Simulation summary

| crystal | case | functional | remark | result |
|---|---|---|---|---|
| hydroxylated (101) face of α-cristobalite SiO$_{2}$ with 4.9 OH nm⁻² present as single silanols | band of the Hf-O stretch of OH bonded to Ga and Hf (mixed with the skeletal bend at Ga bonded to two C and two O; one mode per cell) at the reacting site after the step Hf-O-H* + GaMe3 → Hf-O-GaMe2* + CH4 (earlier: HfCl4 binds at O-H and loses Cl as HCl, then H2O replaces the grafted group's Cl with OH, releasing HCl (three times)), 1.6 nm² cell | GGA-PBEsol | the product may have lower forms | mean length of the stretching bonds 2.021 Å |
| clean Ru(0001) | band of the W-C stretch of C bonded to O and W (mixed with the skeletal bend at C bonded to O and Ru; 2 modes per cell) at the reacting site after the step W(CO)5* → W(CO)4* + CO* (earlier: W(CO)6 dissociates at its bond to CO), 1.0 nm² cell | GGA-PBEsol | the product may have lower forms | mean length of the stretching bonds 2.017 Å |
| a-InGaZnO$_{4}$ (6.9 OH/nm²) | band of the O-H stretch of weakly hydrogen-bonded OH bonded to Ga (one mode per cell) at the reacting site before the step O-H* + SiMe3(NMe2) → O-SiMe3* + HNMe2, 1.2 nm² cell | GGA-PBEsol | one small patch, and a learned potential made the glass | mean length of the stretching bonds 0.985 Å |
| hydroxylated (0001) surface of α-Al$_{2}$O$_{3}$ at a bridging OH coverage of 15.3 nm⁻² | band of the O-H stretch of hydrogen-bonded OH bonded to two Al (one mode per cell) at the reacting site after the step O-H* + O-Hf(OH)3* → (O)2Hf(OH)2* + H2O (earlier: HfCl4 binds at O-H and loses Cl as HCl, then H2O replaces the grafted group's Cl with OH, releasing HCl (three times)), 1.4 nm² cell | GGA-PBEsol | the product may have lower forms | mean length of the stretching bonds 0.994 Å |
| β-Si$_{3}$N$_{4}$(0001) functionalized with NH$_{2}$ at 6.0/nm² and NH at 6.0/nm² | band of the antisymmetric C-H stretch of CH2 bonded to two C (mixed with the antisymmetric C-H stretch of CH3 bonded to C; one mode per cell) at the reacting site after the step N-H* + Si(nPr)(OMe)3 → N-Si(nPr)(OMe)2* + MeOH, 1.5 nm² cell | rev-vdW-DF2 | the product may have lower forms | mean length of the stretching bonds 1.105 Å |
| Mo(110), with half a layer of O in threefold hollows (2×1) | band of the symmetric C-H stretch of CH3 bonded to N (one mode per cell) at the reacting site after the step SiMe3(NMe2) → SiMe3* + NMe2*, 1.1 nm² cell | r²SCAN+rVV10 | the product may have lower forms | mean length of the stretching bonds 1.095 Å; Cartesian force constant between the bond's two atoms (along the bond) 28.8 eV/Å² |
| clean Ir(111) | band of the symmetric Pt-C stretch of CH3 bonded to Pt (one mode per cell) at the reacting site after the step Pt(MeCp)Me3 → C9H15Pt* + H* (Pt(MeCp)Me3 dissociates at a C-H bond of the ring's methyl), 1.0 nm² cell | GGA-PBEsol | the product may have lower forms | mean length of the stretching bonds 2.040 Å |
| Si(001)-(2×1):H surface (termination intact outside the sites involved) | band of the symmetric Ge-H stretch of GeH3 bonded to Si (one mode per cell) at the reacting site after the step Ge2H6(g) → GeH3* + GeH3* (at the two atoms of one dimer (bare Si and bare Sn)), 2.4 nm² cell | r²SCAN+rVV10 | the product may have lower forms | mean length of the stretching bonds 1.531 Å; Cartesian force constant between the bond's two atoms (along the bond) 15.6 eV/Å² |